Within DFT (r2SCAN), the (100) surface plane of W2Ta2Sc3KO16 (P2/c, #13) is found to have a semilocal ionisation energy of 3.57 eV and a semilocal electron affinity of -0.27 eV.

Within r²SCAN+rVV10, the (0001) surface plane of GaInSeS2 (P-3m1, #164) (remark: about 1.9 eV more on a face of like energy) is found to have a semilocal ionisation energy of 5.42 eV and a semilocal electron affinity of 3.90 eV.

The (0001) surface of Na2VCl6 (R-3) was studied in r²SCAN+rVV10, where its semilocal ionisation energy equals 7.16 eV and its semilocal electron affinity equals 6.61 eV.

The (100) surface of Ca3Hf2O7 (Cmc21) was studied in DFT (r2SCAN), where its semilocal ionisation energy equals 4.98 eV and its semilocal electron affinity equals -0.06 eV.

The (0001) surface plane of GaSiTe (R-3m, #166) was studied in r²SCAN+rVV10, where its semilocal ionisation energy equals 4.70 eV and its semilocal electron affinity equals 3.81 eV.

The (010) surface of Rb2LiAlAs2 (Ibam) was studied in r²SCAN+rVV10, where its semilocal ionisation energy equals 1.71 eV and its semilocal electron affinity equals -0.50 eV.

The (001) surface plane of Nb5Na6SbF36 (P1, #1) was studied in r²SCAN+rVV10 (remark: from the mean of two unlike faces), where its semilocal ionisation energy equals 10.98 eV and its semilocal electron affinity equals 4.95 eV.

Within r²SCAN+rVV10, the (001) surface plane of PtCs2Te2S (P-1, #2) (against: water) is found to have a semilocal ionisation energy of 3.14 eV and a semilocal electron affinity of 2.01 eV.

Within r²SCAN+rVV10, the (0001) surface plane of Rb3NaTe2O6 (P-3, #147) (against: Si) is found to have a semilocal ionisation energy of 4.49 eV and a semilocal electron affinity of 0.56 eV.

Within DFT (r2SCAN), the (001) surface plane of Sn2BaO5 (P-1, #2) is found to have a semilocal ionisation energy of 4.11 eV and a semilocal electron affinity of 0.90 eV.

The (001) surface plane of BaNaKO2 (P21/m, #11) was studied in r²SCAN+rVV10, where its semilocal ionisation energy equals 2.25 eV and its semilocal electron affinity equals -0.90 eV.

The (001) surface of V2W8Mo2O35 (P-1) was studied in r²SCAN+rVV10, where its semilocal ionisation energy equals 8.55 eV and its semilocal electron affinity equals 7.13 eV.

Within r²SCAN+rVV10, the (010) surface of GaOF (Pnma) (against: GaAs) is found to have a semilocal ionisation energy of 8.39 eV and a semilocal electron affinity of 4.92 eV.

The (001) surface plane of CuIn2AsF14 (P-1, #2) was studied in r²SCAN+rVV10, where its semilocal ionisation energy equals 11.04 eV and its semilocal electron affinity equals 9.76 eV.

The (110) surface plane of Zn3OF4 (Cmcm, #63) was studied in r²SCAN+rVV10 (remark: about 0.3 eV more on a face of like energy), where its semilocal ionisation energy equals 7.02 eV and its semilocal electron affinity equals 4.02 eV.

Within r²SCAN+rVV10, the (10-14) surface plane of LiGe2As3O12 (R-3c, #167) is found to have a semilocal ionisation energy of 8.01 eV and a semilocal electron affinity of 4.94 eV.

The (112) surface plane of ScYO3 (Pnma, #62) (against: SiC) was studied in DFT (r2SCAN), where its semilocal ionisation energy equals 6.74 eV and its semilocal electron affinity equals 1.64 eV.

The (110) surface plane of Sc3YC3 (P213, #198) was studied in r²SCAN+rVV10, where its semilocal ionisation energy equals 3.45 eV and its semilocal electron affinity equals 2.71 eV.

The (001) surface of Li7TaO6 (P-1) was studied in r²SCAN+rVV10, where its semilocal ionisation energy equals 4.05 eV and its semilocal electron affinity equals -1.00 eV.

The (010) surface plane of Ta2HfZnO8 (C2/c, #15) (against: SiC) was studied in DFT (r2SCAN), where its semilocal ionisation energy equals 7.62 eV and its semilocal electron affinity equals 3.09 eV.

The (110) surface plane of trirutile-type MoNbLiO6 was studied in r²SCAN+rVV10, where its semilocal ionisation energy equals 7.60 eV and its semilocal electron affinity equals 5.14 eV.

Within r²SCAN+rVV10, the (100) surface plane of AlP (Pbca, #61) (against: water) is found to have a semilocal ionisation energy of 5.85 eV and a semilocal electron affinity of 3.54 eV.

The (110) surface plane of Cu2LiB3S6 (I-42d, #122) (against: water) was studied in r²SCAN+rVV10, where its semilocal ionisation energy equals 5.31 eV and its semilocal electron affinity equals 3.37 eV.

Within r²SCAN+rVV10, the (010) surface plane of Cd6S6HCl (Pmc21, #26) is found to have a semilocal ionisation energy of 7.66 eV and a semilocal electron affinity of 5.92 eV.

The (001) surface plane of CdAgSCl (P-4m2, #115) was studied in r²SCAN+rVV10, where its semilocal ionisation energy equals 6.52 eV and its semilocal electron affinity equals 5.81 eV.

The (001) surface of TiO2(HF)·H2O (P-1) was studied in r²SCAN+rVV10 (remark: about 1.5 eV more on a face of like energy), where its semilocal ionisation energy equals 8.51 eV and its semilocal electron affinity equals 5.14 eV.

Within r²SCAN+rVV10, the (010) surface plane of ordered Cd0.25Zn0.75O (Pmn21, #31) is found to have a semilocal ionisation energy of 5.81 eV and a semilocal electron affinity of 5.07 eV.

The (01-1) surface plane of NbCs4AsS3 (P1, #1) was studied in r²SCAN+rVV10, where its semilocal ionisation energy equals 2.90 eV and its semilocal electron affinity equals 0.90 eV.

The (0001) surface plane of Al2GeS4 (P31m, #157) was studied in r²SCAN+rVV10 (remark: from the mean of two unlike faces), where its semilocal ionisation energy equals 4.80 eV and its semilocal electron affinity equals 3.36 eV.

The (110) surface plane of W2RbO4F5 (C2/m, #12) was studied in r²SCAN+rVV10, where its semilocal ionisation energy equals 7.14 eV and its semilocal electron affinity equals 3.84 eV.

The (010) surface plane of Th2B2O7 (P-1, #2) (against: SiC) was studied in DFT (r2SCAN), where its semilocal ionisation energy equals 6.71 eV and its semilocal electron affinity equals 1.63 eV.

The (0001) surface plane of NbCrInO7 (P-3, #147) was studied in r²SCAN+rVV10, where its semilocal ionisation energy equals 9.06 eV and its semilocal electron affinity equals 6.38 eV.